Relaxed structures from a DFT study of an ordered monolayer of the amine C10H6F17N (R-NH2 → RNH2*, R = 1H,1H,2H,2H-perfluorodecyl) on bare Pt(111)

They can include metastable forms, forms that only their symmetry keeps from distorting, and reference structures, such as a clean host or a free molecule. Many lattices were held, and may come from another functional. Learned potentials proposed many of the starting structures, and made any amorphous part.

A slab (10 C, 17 F, 6 H, 1 N and 16 Pt atoms), relaxed in rev-vdW-DF2 with the first 8 atoms held:
50
Lattice="2.7756 4.8075 0 -2.7756 4.8075 0 0 0 42" pbc="T T F"
Pt 0 1.603 1
Pt -1.388 4.006 1
Pt 1.388 4.006 1
Pt 0 6.41 1
Pt 0 3.205 3.266
Pt -1.388 5.609 3.266
Pt 1.388 5.609 3.266
Pt 0 8.012 3.266
Pt 2.755 4.806 5.547
Pt 1.371 2.41 5.563
Pt -0.006 4.8 5.556
Pt 1.372 7.203 5.553
Pt -1.428 3.993 7.831
Pt -0.035 1.594 7.878
Pt 1.349 3.988 7.928
Pt -0.032 6.403 7.868
N 1.471 4.08 10.1
H 2.113 4.874 10.235
H -0.346 5.08 10.27
H -0.826 8.024 10.385
H -0.4 3.353 10.67
C 0.189 4.274 10.802
F -1.644 5.923 12.242
C 0.369 4.631 12.282
H 0.988 5.538 12.393
F -1.794 3.789 12.834
H 0.858 3.817 12.842
C -0.977 4.905 12.921
C -0.855 5.337 14.417
F -0.205 6.542 14.419
F -0.21 1.565 14.561
F -0.069 4.411 15.048
C -2.182 5.488 15.231
F -0.019 9.081 15.267
F 1.355 2.426 16.658
C -1.988 5.998 16.709
F 1.402 6.97 16.915
F -1.14 5.138 17.345
C -0.531 1.295 17.554
F 1.668 4.872 17.602
C -0.324 1.798 19.031
F 0.238 3.038 18.993
F 0.275 7.561 19.266
F 0.524 0.939 19.669
C 1.142 6.701 19.879
F 0.572 5.467 19.956
F -0.936 3.642 21.387
C 1.326 7.202 21.351
F 0.105 7.22 21.936
F -0.645 1.565 22.049

A slab (10 C, 17 F, 6 H, 1 N and 16 Pt atoms), relaxed in rev-vdW-DF2 with the first 8 atoms held:
50
Lattice="-5.5512 0 0 0 -4.8075 0 0 0 42" pbc="T T F"
Pt -2.776 -3.205 1
Pt 0 -3.205 1
Pt -4.163 -0.801 1
Pt -1.388 -0.801 1
Pt -4.163 -4.006 3.266
Pt -1.388 -4.006 3.266
Pt -2.776 -1.603 3.266
Pt 0 -1.603 3.266
Pt -4.142 -2.43 5.547
Pt -5.536 -0.035 5.531
Pt -1.386 -2.438 5.555
Pt -2.763 -0.016 5.585
Pt -5.511 -3.268 7.828
Pt -2.74 -3.271 7.933
Pt -4.151 -0.861 7.878
Pt -1.337 -0.854 7.854
N -2.873 -3.186 10.088
H -3.586 -2.456 10.229
H -1.191 -1.982 10.309
H -3.279 -4.089 10.365
H -0.917 -3.708 10.604
C -1.615 -2.878 10.795
C -1.812 -2.642 12.297
F -0.188 -0.901 12.324
H -2.601 -1.892 12.48
F -5.026 -2.973 12.648
H -2.103 -3.565 12.826
C -0.53 -2.114 12.906
C -0.63 -1.888 14.448
F -1.567 -0.904 14.636
F -4.38 -0.346 14.59
F -1.093 -3.045 15.009
F -3.955 -2.484 15.019
C -4.863 -1.478 15.187
C -5.029 -1.214 16.73
F -3.216 -4.485 16.906
F -0.382 -0.208 16.896
F -5.514 -2.352 17.303
F -2.799 -1.822 17.306
C -3.704 -0.817 17.476
C -3.879 -0.56 19.019
F -4.785 -4.362 19.185
F -2.122 -3.773 19.261
F -4.357 -1.694 19.61
F -1.611 -1.104 19.566
C -2.566 -0.151 19.765
C -2.716 -4.788 21.316
F -3.721 -3.941 21.624
F -1.556 -4.283 21.794
F -2.947 -1.171 21.909

A slab (10 C, 17 F, 6 H, 1 N and 16 Pt atoms), relaxed in rev-vdW-DF2 with the first 8 atoms held:
50
Lattice="2.7756 4.8075 0 -2.7756 4.8075 0 0 0 42" pbc="T T F"
Pt 0 1.603 1
Pt -1.388 4.006 1
Pt 1.388 4.006 1
Pt 0 6.41 1
Pt 0 3.205 3.266
Pt -1.388 5.609 3.266
Pt 1.388 5.609 3.266
Pt 0 8.012 3.266
Pt 1.382 2.424 5.547
Pt -1.386 2.423 5.553
Pt 0.005 4.818 5.555
Pt 2.764 4.819 5.564
Pt 0 6.454 7.83
Pt -0.001 1.639 7.877
Pt -1.388 4.04 7.868
Pt 1.395 4.052 7.926
N 1.372 3.898 10.095
H 0.968 2.959 10.23
H -0.354 5.047 10.276
H -0.415 8.68 10.376
H 1.155 5.888 10.681
C 0.609 4.94 10.806
C 0.38 4.601 12.282
F -1.739 5.707 12.25
H -0.112 3.617 12.385
H 1.327 4.566 12.846
F 0.041 6.897 12.839
C -0.522 5.634 12.926
F -1.549 4.145 14.424
C -0.833 5.312 14.422
F -0.021 1.828 14.566
F 0.363 5.097 15.052
C -1.628 6.383 15.236
F -0.885 7.524 15.272
F 0.019 0.043 16.666
C -1.971 5.961 16.714
F -1.11 2.552 16.911
F -0.801 5.659 17.349
C 0.055 2.245 17.557
F 0.84 3.354 17.617
C -0.29 1.809 19.028
F 1.678 5.521 18.981
F 0.595 8.059 19.253
F -1.904 6.292 19.669
C -1.018 2.899 19.88
F -0.214 3.992 19.98
C -1.389 2.479 21.342
F 0.514 6.258 21.353
F -1.97 3.544 21.942
F -0.287 2.133 22.04

A slab (10 C, 17 F, 6 H, 1 N and 20 Pt atoms), relaxed in rev-vdW-DF2 with the first 10 atoms held:
54
Lattice="-6.939 2.4037 0 0 -4.8075 0 0 0 42" pbc="T T F"
Pt -2.776 -3.205 1
Pt 0 -3.205 1
Pt -4.163 -0.801 1
Pt -1.388 -0.801 1
Pt -5.551 1.603 1
Pt -1.388 -4.006 3.266
Pt -5.551 -1.603 3.266
Pt -2.776 -1.603 3.266
Pt 0 -1.603 3.266
Pt -4.163 0.801 3.266
Pt -4.177 -2.405 5.521
Pt -5.565 0.001 5.526
Pt -1.404 -2.385 5.573
Pt -2.773 -0.003 5.575
Pt -0.022 0.006 5.553
Pt -2.834 -3.187 7.85
Pt -0.026 -3.188 7.842
Pt -4.23 -0.798 7.841
Pt -5.57 1.611 7.831
Pt -1.444 -0.79 7.939
N -1.187 -0.757 10.069
H -0.235 -0.367 10.138
H -2.454 -3.912 10.315
H -1.122 -1.738 10.369
H -3.831 -1.245 10.453
C -2.121 0.026 10.916
F -5.097 0.772 11.201
C -3.323 -0.816 11.342
H -1.578 0.383 11.805
H -3.001 -1.64 11.999
C -4.327 0.047 12.086
F -5.921 -1.701 12.256
F -0.333 -1.884 12.863
F -3.669 0.968 12.893
C -5.278 -0.758 13.024
C -6.379 0.047 13.796
F -4.488 -1.388 13.94
F -0.93 -4.162 14.212
F -5.794 1.096 14.433
F -2.048 -1.613 14.847
C -0.246 -3.178 14.87
C -1.271 -2.331 15.706
F -6.309 -1.332 15.75
F -3.117 0.993 15.81
F -0.549 -1.487 16.491
C -2.237 -3.162 16.624
F -3.705 -1.321 16.995
F -1.506 -4.067 17.335
C -3.051 -2.318 17.659
F -5.073 1.179 17.666
C -4.131 -3.101 18.477
F -2.189 -1.776 18.566
F -3.568 0.72 19.205
F -4.731 -2.229 19.318

A slab (10 C, 17 F, 6 H, 1 N and 20 Pt atoms), relaxed in rev-vdW-DF2 with the first 10 atoms held:
54
Lattice="-6.939 2.4037 0 0 -4.8075 0 0 0 42" pbc="T T F"
Pt -2.776 -3.205 1
Pt 0 -3.205 1
Pt -4.163 -0.801 1
Pt -1.388 -0.801 1
Pt -5.551 1.603 1
Pt -1.388 -4.006 3.266
Pt -5.551 -1.603 3.266
Pt -2.776 -1.603 3.266
Pt 0 -1.603 3.266
Pt -4.163 0.801 3.266
Pt -4.176 -2.388 5.527
Pt -2.79 0.007 5.522
Pt -0.011 -4.782 5.57
Pt -1.379 -2.405 5.569
Pt -5.572 0.017 5.565
Pt -2.833 -3.169 7.832
Pt -1.44 -0.763 7.827
Pt -5.567 1.648 7.846
Pt -4.177 -0.765 7.851
Pt -0.045 -3.15 7.962
N -6.777 -0.819 10.108
H -5.771 -1.021 10.196
H -0.621 -0.336 10.2
H -2.458 -3.208 10.255
H -6.93 0.121 10.491
C -0.625 -4.246 10.845
C -2.081 -3.849 11.084
H -2.706 0.054 11.072
H -0.124 -4.485 11.797
F -4.181 -1.79 11.976
C -2.276 -3.154 12.406
F -1.582 -1.946 12.429
F -4.533 0.875 12.388
C -3.775 -2.851 12.752
F -1.756 -3.913 13.433
F -5.808 -0.947 13.965
F -6.371 1.724 14.142
C -4.053 -2.533 14.265
C -5.529 -2.116 14.611
F -3.207 -1.527 14.63
F -3.764 1.159 14.994
F -0.594 -2.713 15.879
F -1.188 -0.034 16.086
C -5.794 -1.92 16.152
C -0.318 -3.885 16.52
F -4.927 -0.97 16.606
F -5.538 1.713 16.794
F -2.42 -2.165 17.746
C -0.564 -3.675 18.055
F -2.897 0.545 18.177
C -2.029 -3.261 18.431
F -6.67 -0.295 18.511
F -0.295 -0.024 18.725
F -2.062 -2.983 19.752

A slab (10 C, 17 F, 6 H, 1 N and 20 Pt atoms), relaxed in rev-vdW-DF2 with the first 10 atoms held:
54
Lattice="-6.939 2.4037 0 0 -4.8075 0 0 0 42" pbc="T T F"
Pt -2.776 -3.205 1
Pt 0 -3.205 1
Pt -4.163 -0.801 1
Pt -1.388 -0.801 1
Pt -5.551 1.603 1
Pt -1.388 -4.006 3.266
Pt -5.551 -1.603 3.266
Pt -2.776 -1.603 3.266
Pt 0 -1.603 3.266
Pt -4.163 0.801 3.266
Pt -4.183 -2.396 5.527
Pt -2.798 0 5.522
Pt -0.018 -4.787 5.572
Pt -1.388 -2.412 5.566
Pt -5.579 0.009 5.563
Pt -2.849 -3.189 7.835
Pt -1.457 -0.788 7.825
Pt -5.584 1.625 7.846
Pt -4.194 -0.786 7.852
Pt -0.061 -3.177 7.958
N -6.797 -0.835 10.105
H -2.478 -3.247 10.248
H -5.79 -1.027 10.197
H -0.626 -0.359 10.205
H -0.021 -2.3 10.486
C -0.638 -4.266 10.845
C -2.097 -3.88 11.081
H -2.714 0.017 11.075
H -0.135 -4.494 11.798
F -4.233 -1.848 11.971
C -2.298 -3.174 12.396
F -1.628 -1.952 12.4
F -4.538 0.813 12.4
C -3.799 -2.896 12.75
F -1.758 -3.91 13.43
F -5.81 -0.968 13.985
F -6.388 1.703 14.117
C -4.069 -2.573 14.265
C -5.544 -2.151 14.61
F -3.221 -1.568 14.626
F -3.781 1.12 14.996
F -0.598 -2.743 15.887
F -1.215 -0.064 16.038
C -5.82 -1.98 16.153
C -0.344 -3.932 16.507
F -4.944 -1.054 16.635
F -5.591 1.637 16.775
F -2.419 -2.17 17.767
C -0.618 -3.749 18.041
F -2.969 0.531 18.035
C -2.085 -3.321 18.39
F -6.719 -0.393 18.537
F -0.381 -0.116 18.691
F -2.165 -3.131 19.725

A slab (10 C, 17 F, 6 H, 1 N and 24 Pt atoms), relaxed in rev-vdW-DF2 with the first 12 atoms held:
58
Lattice="-1.3878 7.2112 0 -5.5512 0 0 0 0 42" pbc="T T F"
Pt -5.551 1.603 1
Pt -2.776 1.603 1
Pt -4.163 4.006 1
Pt -1.388 4.006 1
Pt -5.551 6.41 1
Pt -2.776 6.41 1
Pt -4.163 0.801 3.266
Pt -1.388 0.801 3.266
Pt -5.551 3.205 3.266
Pt -2.776 3.205 3.266
Pt -4.163 5.609 3.266
Pt -1.388 5.609 3.266
Pt -5.559 4.762 5.539
Pt -2.776 4.758 5.516
Pt -4.171 7.163 5.54
Pt -4.174 2.354 5.557
Pt -1.385 2.351 5.567
Pt -1.392 7.187 5.589
Pt -2.789 1.499 7.845
Pt -4.17 3.914 7.844
Pt -2.804 6.284 7.832
Pt -1.409 3.921 7.851
Pt -5.553 6.287 7.865
Pt -5.559 1.476 7.97
N -5.546 1.727 10.099
H -5.787 2.725 10.183
H -1.385 6.287 10.192
H -1.884 0.887 10.394
H -4.571 1.626 10.406
C -0.922 0.909 10.93
C -1.826 6.685 11.13
F -5.114 4.726 11.426
H -2.687 6.046 11.376
H -1.075 1.409 11.903
F -3.85 0.124 11.979
C -6.372 6.566 12.249
F -1.426 4.284 12.547
C -5.878 5.103 12.505
F -3.859 2.954 13.017
F -6.899 7.059 13.424
F -3.91 5.655 13.71
C -5.035 4.882 13.812
C -4.598 3.394 14.082
F -5.724 2.63 14.175
F -2.628 1.23 14.669
F -5.764 5.298 14.884
F -2.607 3.931 15.279
C -3.754 3.203 15.399
C -3.361 1.715 15.716
F -4.498 0.973 15.843
F -2.812 6.709 16.352
F -4.474 3.683 16.453
F -1.371 2.248 16.939
C -2.528 1.531 17.032
C -2.135 0.051 17.359
F -4.622 6.51 17.586
F -3.252 1.994 18.092
F -1.372 0.052 18.475

A slab (10 C, 17 F, 6 H, 1 N and 24 Pt atoms), relaxed in rev-vdW-DF2 with the first 12 atoms held:
58
Lattice="-8.3268 0 0 0 -4.8075 0 0 0 42" pbc="T T F"
Pt -5.551 -3.205 1
Pt -2.776 -3.205 1
Pt 0 -3.205 1
Pt -6.939 -0.801 1
Pt -4.163 -0.801 1
Pt -1.388 -0.801 1
Pt -6.939 -4.006 3.266
Pt -4.163 -4.006 3.266
Pt -1.388 -4.006 3.266
Pt -5.551 -1.603 3.266
Pt -2.776 -1.603 3.266
Pt 0 -1.603 3.266
Pt -6.953 -2.406 5.535
Pt -4.175 -2.413 5.531
Pt -5.561 -0.004 5.522
Pt -1.399 -2.396 5.573
Pt -2.772 -0.012 5.57
Pt -0.018 -0.004 5.559
Pt -5.584 -3.217 7.846
Pt -2.827 -3.208 7.84
Pt -0.007 -3.21 7.847
Pt -6.948 -0.81 7.844
Pt -4.22 -0.812 7.837
Pt -1.428 -0.813 7.945
N -1.205 -0.766 10.08
H -0.27 -0.34 10.162
H -2.492 -3.939 10.315
H -3.895 -1.23 10.306
H -1.11 -1.743 10.387
C -2.186 -0.016 10.906
F -4.905 -3.827 11.22
C -3.409 -0.868 11.239
F -6.299 -1.376 11.503
H -1.691 -4.491 11.832
H -3.128 -1.741 11.853
C -4.41 -0.034 12.011
C -5.622 -0.847 12.571
F -7.217 -3.897 12.664
F -0.219 -1.445 13.038
F -3.777 -4.237 13.09
F -5.111 -1.863 13.33
C -6.649 -0.056 13.454
C -7.817 -0.912 14.074
F -1.024 -3.91 14.256
F -5.976 -4.281 14.484
F -2.385 -1.488 14.604
F -7.28 -1.917 14.815
C -0.475 -0.108 15.003
C -1.653 -0.949 15.623
F -3.184 -3.933 15.819
F -8.082 -4.387 16.031
F -4.586 -1.509 16.224
F -1.114 -1.949 16.379
C -2.625 -0.136 16.545
C -3.811 -0.944 17.174
F -1.915 -4.42 17.585
F -4.569 -0.078 17.886
F -3.357 -1.903 18.007

A slab (10 C, 17 F, 6 H, 1 N and 24 Pt atoms), relaxed in rev-vdW-DF2 with the first 12 atoms held:
58
Lattice="-1.3878 7.2112 0 -5.5512 0 0 0 0 42" pbc="T T F"
Pt -5.551 1.603 1
Pt -2.776 1.603 1
Pt -4.163 4.006 1
Pt -1.388 4.006 1
Pt -5.551 6.41 1
Pt -2.776 6.41 1
Pt -4.163 0.801 3.266
Pt -1.388 0.801 3.266
Pt -5.551 3.205 3.266
Pt -2.776 3.205 3.266
Pt -4.163 5.609 3.266
Pt -1.388 5.609 3.266
Pt -4.163 2.371 5.542
Pt -4.162 7.178 5.521
Pt -1.386 7.181 5.532
Pt -1.387 2.38 5.572
Pt -5.56 4.774 5.566
Pt -2.762 4.765 5.567
Pt -4.173 3.951 7.839
Pt -2.789 6.381 7.827
Pt -5.542 1.531 7.851
Pt -2.789 1.536 7.855
Pt -5.546 6.372 7.859
Pt -1.393 3.959 7.956
N -1.315 3.769 10.089
H -1.216 2.751 10.197
H -2.184 6.288 10.173
H -3.374 3.968 10.382
H -5.98 4.197 10.385
C -2.452 4.254 10.919
C -2.445 5.766 11.122
H -3.456 6.102 11.398
F -4.736 1.109 11.586
H -2.435 3.732 11.891
F -5.748 5.799 11.944
F -1.317 1.063 12.205
C -1.504 6.201 12.216
C -5.622 0.54 12.463
F -5.565 3.218 13.241
F -1.848 5.59 13.411
C -5.225 0.939 13.919
F -3.519 2.62 13.859
C -4.85 2.454 14.122
F -4.142 0.2 14.292
F -0.732 0.639 14.73
F -4.408 5.097 14.828
C -5.151 2.953 15.578
F -0.95 3.093 15.693
C -4.468 4.318 15.946
F -3.199 4.065 16.368
F -4.72 2.005 16.462
F -6.328 5.69 16.549
F -3.81 7.038 16.804
C -5.214 5.108 17.074
C -4.362 6.237 17.745
F -5.584 4.233 18.056
F -3.38 5.717 18.51
F -5.173 6.981 18.529
